Compound	System	Functional	Remark	Lower limit of log_10[R_uptake(Ru(0001))/R_uptake(SiOCH)] at 150 °C	Lower limit of log_10[R_uptake(Ru(0001))/R_uptake(SiOCH)] at 250 °C	Lower limit of log_10[R_uptake(Ru(0001))/R_uptake(SiOCH)] at 350 °C	Maximum log10 ratio of uptake rates, Ru(0001) over SiOCH, at 150 °C (upper bound)	Maximum log10 ratio of uptake rates, Ru(0001) over SiOCH, at 250 °C (upper bound)	Maximum log10 ratio of uptake rates, Ru(0001) over SiOCH, at 350 °C (upper bound)
bare Ru(0001) versus methylated amorphous SiO2 (a model of SiOCH), with 2.8 Si-CH3 and 1.4 OH per nm²	initial uptake of (1,3-cyclohexadiene)(p-cymene)ruthenium after the inhibitor bis(dimethylamino)dimethylsilane (100 Pa; a full layer wherever it stays), precursor at 10 Pa	transition-state theory on optB88-vdW//r²SCAN+rVV10 (no better than guessing on published processes)	r2SCAN+rVV10 missed its lab check on sticking probabilities; first steps on ideal surfaces, not a film's selectivity; one patch of a glass that a learned potential made; the limits are for a further step that takes 1 s or no time; the slab may have a lower form; this approach missed its lab check on selectivity; uptake on Ru(0001) may be too high; uptake on SiOCH is rough	-5.7	-4.6	-3.7	-3.9	-3.0	-1.3